First-principles data

Compound & System & Method & Remark & Result \\
\hline
stack of α-In2Se3-type Ga2Se3 (fourfold side up), α-In2Se3-type Ga2Se3 (fourfold side down) and α-In2Se3-type Ga2Se3 (fourfold side down) (bottom to top) in AcBbA BcCaB CaAbC stacking & registry given bottom first, anions in caps & r²SCAN+rVV10 & not checked against measurements; rough, as the gap is nearly or fully closed & layer 2 character of the conduction-band minimum (bottom layer = 1) 48 %; layer 3 character of the conduction-band minimum (bottom layer = 1) 3 % \\
m-Hf0.5Zr0.5O2 (space group P21/c) with substitutional Al at 6.25% and Ce at 3.12% of cation sites plus charge-compensating vacancies at 1.56% of O sites & zero external stress, random alloy modelled by one Zr15Hf14Al2CeO63 SQS & LDA & not checked against measurements & shortest edge length of the pseudo-cubic unit cell 5.072 Å; intermediate-length cell edge in the pseudocubic setting 5.132 Å; pseudocubic long-axis length 5.225 Å \\
gas-phase reaction Ru(C2H5)Cp(CO)2 + HOSiH2OSiH2OH → Ru(OSiH2OSiH2OH)Cp(CO)2 + C2H6 & second reactant: a molecular model of a pair of neighbouring silanols; surface modeled: silica & ωB97X-D3(BJ) & - & reaction entropy change ΔS at 298 K and a pressure of 1 bar -53.8 J/(mol K); ZPE contribution to the enthalpy of reaction 1.7 kJ/mol \\
bare α-Al2O3(0001) & ordered monolayer of the phosphonic acid C18H39O3P (R-PO(OH)2 → RPO3H* + H*, R = octadecyl, H* on a surface anion), 5.11 molecules per nm², 1 per cell & BEEF-vdW on rev-vdW-DF2 geometries & this kind of calculation missed its lab check; such changes were mostly too negative; protons moved, so the layer isn't quite the equation's product; includes a rearrangement of the surface & coating-induced work function change Δφ from the vacuum level shift under flat-band conditions -0.03 eV \\
an O vacancy with added F near the interface of amorphous Al2O3 on amorphous InGaZnO4 & 0.2 Å into the amorphous InGaZnO4 from interface 1 & HISS & one site in one model; a lower structure may be missing; not checked against measurements & energy released on binding a free F atom, with the Fermi level at the valence-band maximum of amorphous InGaZnO4 2.21 eV; F binding energy with E_F at midgap of a-InGaZnO4 (free-atom reference, positive = bound) 3.99 eV \\
m-HfO2 & B dopant on a Hf site, q = -1, B relaxed off-site to a vacancy–interstitial-like geometry, no electron–phonon scattering, isotropic average & r²SCAN + T-matrix and Boltzmann transport & this method missed its lab check on dopants that give free carriers; the defect's scattering is probably a little low; the host's anharmonic force constants fit less well than usual & κ_L at room temperature with 1 × 10¹⁷ defects/cm³ 13.0 W m-1 K-1; lattice thermal conductivity at room temperature for a defect concentration of 1 × 10¹⁸ cm⁻³ 13.0 W m-1 K-1; lattice thermal conductivity κ_l (300 K, 1e19 defects/cm³) 12.5 W m-1 K-1; κ_L at room temperature with 1 × 10²⁰ defects/cm³ 9.81 W m-1 K-1; lattice thermal conductivity (LTC) with 1 × 10^21 defects/cm^3 at room temperature 4.68 W m-1 K-1 \\
reaction Mo((CH3)3CN)2(C2H4)Cl* → Mo((CH3)3CN)2Cl* + C2H4* on Mo(110) & - & rev-vdW-DF2 & - & breaking Mo-C bond distance at the TS 3.18 Å; magnitude of the imaginary vibrational wavenumber at the saddle point, slab kept rigid 247 1/cm; Bader charge on the adsorbate in the transition state (net) -1.96 e; zero-point energy correction to the forward activation energy -0.03 eV \\
N on O's site with added F near the interface of amorphous SiO2 on amorphous InGaZnO4 (model 2) & z = 6.4 Å into amorphous InGaZnO4, with z = 0 at interface 1 & HSE06 & one site in one model; its depth differs with its charge; this method missed its lab check & Fermi-contact term A_iso for N-14, atom of highest spin density, q = -1 32.4 MHz \\
substitutional vanadium at the Hf site in free-standing monolayer 1T-HfS2 & - & HSE06 & a hybrid suits the metal reservoir poorly; not checked against measurements & formation energy when neutral (from bcc V and hcp Hf) 2.60 eV \\
reaction Cu(hfac)(vtms)* → Cu(hfac)* + vtms* on Al-terminated θ-CuAl2(001) precovered with 5.5 CH3 per nm² & 1.83 nm² cell, hfac: hexafluoroacetylacetonate, vtms: vinyltrimethylsilane, SiC5H12 & optB88-vdW//rev-vdW-DF2 & the same calculation in rev-vdW-DF2 missed its lab check on clean surfaces' barriers; the surface itself rearranges; the layer rearranges into a higher form than its reference, and a lower one may exist; it may split as it lands; the saddle has no imaginary mode on a rigid slab; further bonds break past the saddle & reaction barrier measured from the adsorbed reactant 1.14 eV \\
reaction Rh(CH2CHCHCH2)Cp(g) + 18 N2O(g) → Rh(s) + 9 CO2(g) + 11/2 H2(g) + 18 N2(g) & - & rev-vdW-DF2 & this method missed its lab check, putting depositions too far uphill & E_elec(products) − E_elec(reactants) -41.68 eV; thermodynamic driving force as ΔG of reaction at 200 °C, each gas at 1 bar -52.36 eV; thermodynamic driving force as ΔG of reaction at 300 °C, each gas at 1 bar -54.23 eV; thermodynamic driving force as ΔG of reaction at 400 °C, each gas at 1 bar -56.15 eV \\
hydroxylated α-cristobalite SiO2(101) with 4.9 single silanols per nm² & reaction O-SiMe2(NMe2)* + O3 → O-SiMe(NMe2)(CH2-OOOH)* (oxidant's insertion; following O-H* + SiMe2(NMe2)2 → O-SiMe2(NMe2)* + HNMe2; the grafted Si is bonded to one O of the surface), 1.63 nm² surface cell & transition-state theory on RPBE//r²SCAN+rVV10 & not checked against measurements; one determinant describes ozone poorly & log10 of the reaction rate per free site in s⁻¹ from the gas at 1 Torr and 100 °C -9.6; log10 of the reaction rate per free site in s⁻¹ from the gas at 1 Torr and 200 °C -7.0; log10 of the reaction rate per free site in s⁻¹ from the gas at 1 Torr and 300 °C -5.4; log10 of the reaction rate per free site in s⁻¹ from the gas at 1 Torr and 400 °C -4.2 \\